Formula  Space group  Case  Method  Remark  Total-energy difference E − E_P4/mmm [meV/atom]
MgPd<sub>2</sub>Ag  #225  -  RPA@r2SCAN  -  10.36
RuCuZn<sub>2</sub>  #166  -  RPA@r2SCAN  -  135.0
Sc5In3  P63/mcm  -  DFT (r2SCAN)  doubtful: it includes the strain energy of another functional's geometry  -50.55
Ba<sub>2</sub>FeNbO<sub>6</sub>  #123  input geometry with Cm symmetry  LAK  doubtful: it includes the strain energy of another functional's geometry  -0.01
L10 CoNi  -  relaxed from Cmmm  WC  doubtful: it includes the strain energy of another functional's geometry  -0.10
PoCl2  Fm-3m  -  PBEsol+SOC  -  -34.09
VCu3  Pmmn  -  BLYP+SOC  doubtful: it includes the strain energy of another functional's geometry  97.47
FePt  R-3m  -  PET-OMat-S (machine-learned potential)  -  100.4
CrCo  P-6m2  -  MEAM (force field)  -  -46.50
USn  #166  -  DFT-LDA  doubtful: it includes the strain energy of another functional's geometry  -25.45
Y<sub>2</sub>ZnIn  #225  -  hybrid DFT (HSE06)  doubtful: it includes the strain energy of another functional's geometry  9.72